Computed values

According to GGA-PBE, TiPbBa₂O₆ (Fm3̄m, #225) has a polycrystalline Poisson's ratio ν (Hill average) of 0.252, a polycrystalline longitudinal elastic wave velocity vl of 5.720 km s⁻¹, a transverse acoustic velocity vT in polycrystalline form of 3.293 km s⁻¹ and a θD from elastic constants of 446.3 K. At the GFN1-xTB (tight binding) level, ordered Si₀.₅Ge₀.₅ (Ama2, #40) (shear strain of +1.5% between the [001] and [010] directions) shows an energy difference ΔE with respect to the unstrained lattice of 0.788 meV/atom and a σ_shear of 0.725 GPa.